- Mo₃Al (Pm3̄n, no. 223), V_Al–H complex, H in 3-fold Mo coordination: r²SCAN+rVV10 on rescaled r²SCAN geometries (remark: not checked against measurements) vacancy trapping energy of interstitial hydrogen neglecting zero-point energy (positive when trapping is favorable) 0.95 eV, H–vacancy binding energy (relative to interstitial H, positive for attraction, with r2SCAN ZPE correction) 1.00 eV
- Al(N(CH₃)₂)2Cl → Al(N(CH₃)₂)Cl + N(CH₃)₂ (all species adsorbed, NiAl(110), Al/Ni termination): harmonic transition-state theory on r²SCAN+rVV10//rev-vdW-DF2 (remark: the same calculation in rev-vdW-DF2 missed its lab check on barriers; close to its periodic image, so may depend on the cell's size) log10 kf(200 °C) in s⁻¹ 4.9, log10 kf(300 °C) in s⁻¹ 6.4, log10 kf(400 °C) in s⁻¹ 7.5, log₁₀(k_−1/s⁻¹), reverse step, per site with θ = 1 for each reacting adsorbate, T = 300 °C 10.2, log10 of the probability of reaction per surface impingement from the gas at 300 °C 0.0
- the reaction RhCl(PF3)* → RhCl* + PF3* on Al/Rh-terminated RhAl(110): RPBE//rev-vdW-DF2 reaction barrier measured from the adsorbed reactant 0.78 eV
- amorphous In-Ga-Zn-O (In:Ga:Zn = 3:1:2), In atom (bonded to 5 O; 2.73 Å from the defect) at an O vacancy (charge +2; the missing O was bonded to 3 In; nearest metals In at 2.1 Å, In at 2.2 Å, In at 2.6 Å, In at 2.7 Å and Zn at 3.6 Å): DFT-r2SCAN (remark: not checked against measurements; a learned potential made the glass; without the cell's charged background, about 0.2 eV higher per unit of positive charge; with the core hole its sign may differ) initial-state chemical shift of the In 1s binding energy from its mean in the defect-free film -0.05 eV, In 1s binding energy shift without final-state effects, relative to the same atom in the absence of the defect 0.10 eV
- amorphous InGaZnO4 of low density (5.24 g/cm³), Zn atom (bonded to 4 O; 3.20 Å from the defect) at interstitial H (charge +1; as a hydroxyl; nearest metals Ga at 2.4 Å, In at 2.6 Å, Zn at 3.2 Å, Zn at 3.4 Å and Ga at 3.8 Å): DFT-r2SCAN (remark: such values missed their lab check; a learned potential made the glass; the structure isn't a minimum in HSE06) QCC C_Q for Zn-67 32.0 MHz, quadrupolar asymmetry 0.34
- isolated Te⁰–Xe⁰ atom pair, pair energy minus the sum of the isolated-atom energies, lowest state found: scalar-relativistic CCSD(T) (remark: not checked against measurements) interaction energy at a separation of 0.8 Å 810.8 eV, interaction energy at a separation of 0.9 Å 520.6 eV, interaction energy at a separation of 1 Å 337.6 eV, interaction energy at a separation of 1.1 Å 224.9 eV, interaction energy at a separation of 1.2 Å 153.9 eV, interaction energy at a separation of 1.3 Å 107.4 eV
- a-InGaO (In:Ga = 1:1), O atom (bonded to 2 In and 2 Ga; 2.73 Å from the defect) at an O vacancy (charge +2; the missing O was bonded to 1 In and 2 Ga; nearest metals Ga at 2.3 Å, Ga at 2.3 Å, Ga at 2.6 Å, Ga at 2.8 Å and In at 3.1 Å): LAK on r²SCAN geometries (remark: such values missed their lab check; a learned potential made the glass) NQCC C_Q for ¹⁷O 3.36 MHz
- β-Si₃N₄(0001) surface with OH and NH densities of 6.0 and 6.0 nm⁻², respectively, reaction O-H* + Ru(EtCp)2 → O-Ru(EtCp)* + EtCpH (Ru(EtCp)2 = bis(ethylcyclopentadienyl)ruthenium) at a full inhibitor layer of (dimethylamino)trimethylsilane (bound by SiMe3(NMe2) + H* → SiC3H9* + C2H7N; 2.0 per nm²), less one molecule per cell,, A = 1.50 nm² per cell: ωB97M-V//r²SCAN+rVV10 (remark: not checked against measurements; from a constrained structure, not a true saddle; the slab has a lower form) energy of the transition state with respect to the separated reactants 0.40 eV, activation energy Ea referenced to the adsorbed state 1.64 eV, transition-state energy difference between the inhibited and uninhibited surfaces (inhibited − uninhibited, each at its best site) -0.69 eV
- TiN(100) (clean surface), 1-hexyne adsorbed, cell footprint 1.16 nm², gas pressure set to 10 Pa: transition-state theory on optB88-vdW//r²SCAN+rVV10 (remark: not checked against measurements) log10 of the equilibrium fractional coverage by the intact molecule at 250 °C, ignoring reactions -5.2
- gaseous SBr: ωB97M-V//PBE0-D3(BJ) ground-state multiplicity 2
- the gas-phase dissociative electron attachment e⁻ + CF3OCHF2 → CF3OCF2 + H⁻, parent molecule: difluoromethyl trifluoromethyl ether: CCSD(T)//ωB97X-D3(BJ) (remark: not checked against measurements) thermochemical onset at 0 K 3.75 eV
- nitrogen substituting for oxygen in amorphous indium zinc oxide with In:Zn = 1:5, site: O, original coordination: 4 Zn (1.94, 1.96, 1.96, 2.03 Å): DFT-HSE06 (remark: a learned potential made the glass; not checked against measurements, and a related check on crystals missed; the RPA puts such levels lower in energy; one site in one model) (+/-) transition level below the conduction band 0.80 eV
- the gas-phase dissociation SnF2(NH2)⁺ → SnF2⁺ + NH2: ωB97M-V//ωB97X-D3(BJ) (remark: not checked against measurements; a structure keeps a stray imaginary mode) E_diss at 0 K 3.30 eV
- surface-bound NH on the (0001) facet of ruthenium, in-plane cell area 1.02 nm²: rev-vdW-DF2 (remark: a forced packing, past saturation) integral formation energy per adsorbate at 16.7 nm⁻², NH₃(g)/H₂(g) references 0.58 eV
- gas-phase dissociation 1,3-C4F6 → CF2CFCFCF + F, parent molecule: hexafluoro-1,3-butadiene: ωB97M-V//ωB97X-D3(BJ) (remark: not checked against measurements) bond dissociation energy at 0 K 5.56 eV
- P in place of one W atom 3.1 Å below the W(100) surface: BEEF-vdW on rescaled rev-vdW-DF2 geometries (remark: the same calculation in rev-vdW-DF2 missed its lab check on pure metals) substitutional impurity formation energy (μ_P set by gaseous PH₃ minus 3/2 H₂, μ_W by bulk solid W) 1.09 eV, seg. energy (ref. like site at depth 4.6 Å, negative favors this site) -0.60 eV
- isolated Sb⁰–Xe⁰ atom pair, pair energy minus the sum of the isolated-atom energies, lowest state found: scalar-relativistic LDA (remark: not checked against measurements) interaction energy at a separation of 2.4 Å 1.849 eV, interaction energy at a separation of 2.6 Å 1.012 eV, interaction energy at a separation of 2.8 Å 0.732 eV, interaction energy at a separation of 3 Å 0.374 eV, interaction energy at a separation of 3.25 Å 0.086 eV, interaction energy at a separation of 3.5 Å -0.030 eV
- beta-Ga2O3 (C2/m), W on Ga's site, octahedral Ga site, charge +3, no free-carrier scattering, 1e20 defects/cm³: HSE06 (partly with r²SCAN force constants) + T-matrix and Boltzmann transport (remark: the same calculation in r2SCAN missed its lab check on dopants that give free carriers; the defect's scattering is probably a little low; the change in the bonds probably reaches beyond the atoms calculated; the longest shear waves are probably too slow) mode-averaged phonon-defect scattering rate at ν = 1 THz 58 ns⁻¹
- F-substituted SnO₂ (P42/mnm, O-site dopant fraction x = 3.12%, N_F = 1.7×10²¹ cm⁻³), neutral dopants arranged periodically, fixed undoped r2SCAN cell, without spin-orbit interaction: LAK on r²SCAN geometries (remark: not checked against measurements) εF − εc 1.515 eV
- Bi_Se defect in a free-standing 2H-MoSe₂ monolayer: r²SCAN+rVV10 (remark: such values missed their lab check) (+/0) donor level above the valence band -0.12 eV, (+/0) donor level below the conduction band 1.69 eV, charge-state transition energy E(+1/0) on the absolute vacuum scale -5.70 eV, (0/-) acceptor level above the valence band 0.68 eV, (0/-) acceptor level below the conduction band 0.89 eV, charge-state transition energy E(0/-1) on the absolute vacuum scale -4.90 eV
- Ti₃SiC₂ (P6₃/mmc, no. 194), Cu in an interstitial position: DFT-r2SCAN net Bader charge of copper -1.08 e, local magnetic moment on Cu 0.0 μ_B, defect relaxation volume 9.6 Å3, shortest copper-silicon distance 2.20 Å, shortest copper-titanium distance 2.69 Å
- gaseous TaCl2I⁺, doublet, cation of: dichloroiodotantalum: ωB97X-D3(BJ) harmonic wavenumber of normal mode 1 of 6 in order of increasing frequency 29 cm^-1, harmonic wavenumber of normal mode 2 of 6 in order of increasing frequency 77 cm^-1, harmonic wavenumber of normal mode 3 of 6 in order of increasing frequency 99 cm^-1, harmonic wavenumber of normal mode 4 of 6 in order of increasing frequency 267 cm^-1, harmonic wavenumber of normal mode 5 of 6 in order of increasing frequency 463 cm^-1, harmonic wavenumber of normal mode 6 of 6 in order of increasing frequency 480 cm^-1
- the Cu adatom on Al/Cu-terminated C2/m CuAl(20-1), ideal cut, cell with β = 125°: DFT-r2SCAN (remark: this method missed its lab check on pure metals' adatoms; a lower form of the defect may exist; another, rearranged cut of this plane is lower; this ideal face wouldn't be stable in equilibrium) hopping barrier along [01̄0] 1.08 eV, sum of formation and migration energies for diffusion along [01̄0], stoichiometric composition at 300 °C 1.27 eV
- the gas-phase dissociation LaH2(NH2)⁻ → LaH(NH2) + H⁻: ωB97M-V//ωB97X-D3(BJ) (remark: not checked against measurements) E_diss at 0 K 2.76 eV
- gaseous IF5, name: iodine pentafluoride: CCSD(T)//ωB97X-D3(BJ) (remark: not checked against measurements) ionisation energy (vertical) 13.18 eV, first adiabatic ionization energy 12.63 eV, vertical EA 0.29 eV, AEA 2.15 eV, anion vertical detachment energy 4.20 eV
- dehydrated a-SiO₂ (strained, exposed Si sites, 1.4 free OH nm⁻²), O atom (in CO2; bonded to C, and to Si of the surface) of reacted CO2 (inserted into a surface Si-O bond), adsorbed at an areal density of 0.69/nm²: PBEsol ΔSCF on r²SCAN+rVV10 geometries (remark: its lab check passed, but had no case like this; one small patch, and a learned potential made the glass; the surface is metastable, as it has a lower form; other products may be lower) EB(O 1s) (adsorbate-free surface E_vac = 0, calibrated to one experimental line) 538.98 eV, ΔEB(O 1s) relative to the substrate line 0.80 eV
- a-InGaO (In:Ga = 1:5), O atom (neighbours Ga at 1.84 Å (which has 4 O), Ga at 1.88 Å (5 O), Ga at 2.07 Å (5 O)), sample 1, generated by quenching, no defect introduced: HSE06 ΔSCF on r²SCAN geometries (remark: not checked against measurements; a learned potential made the glass) O 1s core-level binding energy shift relative to the O average in the defect-free film -0.60 eV
- NH₂/H-terminated AlN(101̄0) (one NH₂ on each top-layer Al, one H on each top-layer N), Al atom (in C4H10Al; bonded to 2 C, and to 2 N of the surface) of the adsorbed product of the step N-H* + AlEt3 → N-AlEt2* + C2H6, adsorbed at an areal density of 1.08/nm²: PBEsol ΔSCF on r²SCAN+rVV10 geometries (remark: not checked against measurements; the product may have lower forms) Al 2p3/2 core-electron binding energy shift (ΔCEBE) from Al attached to 3 C in gaseous Al(C2H5)3 -1.96 eV
- TS1 for Sn-O cleavage of Sn(OH)₃-OSn(OH)₃ (SnO₂ cluster model) by aqueous F⁻, 1 further explicit water, etchant at 1 mol/L, a path on which the metal first binds the new group; at this point: Sn-F forms and H transfer: ωB97M-V/SMD//B3LYP-D4 Sn(central)–O(leaving) Wiberg index 0.75, q_IAO(central Sn) 1.96 e, partial charge on the leaving oxygen from intrinsic atomic orbital analysis -1.05 e, Sn-F WBO (bond being formed) 0.07
- gas-phase reaction Pb(OMe)4 → Pb(OMe)3 + OMe: a collision-limit estimate on r²SCAN-D4//PBE0-D3(BJ) (remark: not checked against measurements) upper bound on log10(k∞/s⁻¹) at 200 °C 4.9, upper bound on log10(k∞/s⁻¹) at 300 °C 7.4, upper bound on log10(k∞/s⁻¹) at 400 °C 9.1
- Σ21 (111) twist grain boundary in diamond-cubic Si: DFT-PBEsol (remark: from thin grains and few k-points, so it can be tenths of an eV off) calculated band gap 0.68 eV
- gas-phase DEA channel CoI(CO)₃ + e⁻ → CoI(CO)₂⁻ + CO: PBE0-D3(BJ)//ωB97X-D3(BJ) (remark: not checked against measurements; a ground state's spin is unsure) thermochemical onset at 0 K -0.82 eV